First-principles data

Q: What does r2SCAN give for CrGe15Te8Se8 (space group #1)?
A: The mass per unit volume is 5.66 g/cm3, the E_compound − E_competing phases is 98 meV atom⁻¹ and the cohesive energy is 3.23 eV/atom.

Q: What does r2SCAN give for CsAu3Si2 (space group P6/mmm)?
A: The mass per unit volume is 9.60 g/cm3, the E_compound − E_competing phases is 182 meV atom⁻¹, the cohesive energy is 3.47 eV/atom and the DOS at the Fermi level is 0.37 per eV per atom.

Task: estimate the G0W0 with the Bethe-Salpeter equation (from r2SCAN) result for Tl2Te3O7 (space group P-1).
Answer: calculated G0W0+BSE optical gap 3.99 eV, lowest direct excitonic transition energy from G₀W₀ and the Bethe–Salpeter equation 4.04 eV and calculated exciton binding energy Eb accounted for in the optical band gap 0.37 eV

Q: What does r2SCANh give for YAg8Al7O16 (space group #164)?
A: The calculated band gap Eg is 2.62 eV.